DFT results

crystal  symmetry  system  functional  result
NbPtCu  -  (11-20) slab, ~9 Å thick, outermost Cu replaced by Ni  PBEsol  calculated band gap 0.00 eV
rhombohedral Mg4Pt2Ag  R-3m, #166  Cd incorporated on the Ag sublattice, 1 in every 4 substituted  PBEsol  density of states within about 0.4 eV of the Fermi level 0.344 states/eV per atom